Simulation summary

With r2SCAN+SOC, we obtain for a neutral Sn-on-Rh antisite in CaRh3Sn2 (P6mm) (36-atom cell) a density of states within about 0.4 eV of the Fermi level of 0.393 states/eV per atom. With vdW-DF2, we obtain for Pt substituting for Ir in YIrAsO (P4/nmm) (1 in 8) a density of states within about 0.4 eV of the Fermi level of 0.437 states/eV per atom. With rev-vdW-DF2, we obtain for Rh6WV (P-6m2) a density of states within about 0.4 eV of the Fermi level of 0.689 states/eV per atom. Calculations on PdPtMg2 (Cmmm) with r2SCAN yield a density of states within about 0.4 eV of the Fermi level of 0.229 states/eV per atom.